Calculated properties

* (101) surface of α-cristobalite SiO₂ with 4.9 Q³ silanols/nm², band of the bend of OH bonded to Si (mixed with the Si-O stretch of OH bonded to Si; motion of the slab's own bonds; 3 modes per cell) at the reacting site after the step O-SiMe3* + HfCl4 → O-HfCl3* + SiMe3Cl (earlier: SiMe3(NMe2) binds at O-H and loses NMe2 as HNMe2), lateral cell size 1.6 nm²: r2SCAN+rVV10 (remark: not checked against measurements; the product may have lower forms; less sure, as it couples to atoms that were held) infrared intensity (per cell, field normal to the surface) 170 km/mol